Q: What does HSE06 (relaxed in HSE06) give for a single N-for-O substitution in an amorphous InGaZnO4 model obtained by cooling at 270 K ps⁻¹ (O site originally coordinated by two Zn at 1.87 and 1.98 Å and two In at 2.08 and 2.22 Å) (remark: a learned potential made the glass; not checked against measurements, and a related check on crystals missed; one site in one model; includes a lasting rearrangement of the glass)?
A: The donor ionization energy (+1/0) is 0.41 eV, the transition level ε(+1/-1) measured from the VBM is 1.69 eV and the transition level ε(+1/0) measured from the VBM is 1.99 eV.